AlB3As4 (Imm2, no. 44)
functional: PBE+D3(BJ)
average volume per atom: 19.3 Å3/atom